First-principles data

crystal & system & theory & remark & result \\
\hline
clean TiN(100) surface after uptake of 1.4 S atoms/nm² & 0.71 nm² cell & r2SCAN+rVV10 & a rebuilt layer, which a real surface needn't reach; from a provisional projection & pre-modification mean ICOHP of the back bonds to N that survive, at surface Ti that becomes bonded to 1 added S -3.38 eV; mean ICOHP per intact Ti–N back bond in the modified surface, surface Ti carrying 1 added S -2.92 eV \\
GaN(101̄0) whose top Ga and N atoms carry one OH and one H respectively, after Cl has displaced 4.1 OH per nm² & 0.99 nm² cell & r2SCAN+rVV10 & from a provisional projection & pre-modification mean ICOHP of the back bonds to N that survive, at surface Ga that becomes bonded to 1 added Cl -5.52 eV; mean ICOHP per intact Ga–N back bond in the modified surface, surface Ga carrying 1 added Cl -5.51 eV \\